Task: estimate the GGA-PBEsol result for NiCo4Mn3 [Amm2].
Answer: cell volume per atom 10.0 Å³ per atom

Q: What does PET-OMAD-S (machine-learned potential) give for Hf3BC2 [I4/mmm] (P = 4 GPa)?
A: The cell volume per atom is 12.5 Å³ per atom.